Calculated properties

Formula & Theory & Remark & Thermochemical threshold energy at 0 K [eV] \\
\hline
the gas-phase ion-pair formation e⁻ + InCpMe2 → InCpMe⁺ + CH3⁻ + e⁻ & B2GP-PLYP-D3(BJ)//ωB97X-D3(BJ) & not checked against measurements & 8.33 \\
gas-phase DEA reaction POF$_3$ + e⁻ → PF$_3$⁻ + O & ωB97M-V//ωB97X-D3(BJ) & not checked against measurements & 5.80 \\